Calculated properties

| Compound | Space group | System | measured | Theory | Result |
|---|---|---|---|---|---|
| cubic NZr | - | - | - | PBE | D(E) averaged from about 0.4 eV below to about 0.4 eV above EF 0.324 states/eV per atom |
| trigonal SeSn3Te2 | P-3m1, no. 164 | (10-10) slab, thickness t = 15.1 Å | - | PW91 | electron affinity (EA) 4.07 eV |
| BP | P63/mmc | sheet, 3 layers | - | vdW-DF-cx | electron affinity (EA) 5.16 eV |
| hexagonal close-packed Al | - | (0001) slab, thickness t = 9.4 Å | Al (Fm-3m): work function 4.08 eV (approximate, electrode metal) | WC | work function φ 4.11 eV |
| hexagonal Se2Ta | P6_3/mmc, no. 194 | 2D form, 1-layer | - | LDA | cleaving energy 0.25 J m⁻² |
| monoclinic Hg2S3Te6Zn7 | Cm, no. 8 | - | - | PET-OMat-S (machine-learned potential) | arithmetic mean of the Voigt and Reuss shear moduli 20.45 GPa; polycrystalline Young's modulus (Hill) 53.23 GPa; highest Gamma-point phonon wavenumber of the calculated cell 281.1 cm^-1; mixing energy relative to Hg3STe2 and Zn3STe2 in the P3m1 structure 6.589 meV/atom; ν (Hill average) 0.302; isotropic aggregate VP 3.551 km s⁻¹ |
| tetragonal Cl2Co | I-42d, no. 122 | - | Cl2Co (rhombohedral, R-3m): ordered moment 3 μB (for Co, neutron diffraction) | revPBE | maximum local spin moment 2.278 μ_B |
| monoclinic Al3GaO6 | Cm, no. 8 | - | - | PBE | avg. distance from Ga to its 4 NNs 1.977 angstrom; avg. distance from Al to its 4 NNs 1.830 angstrom |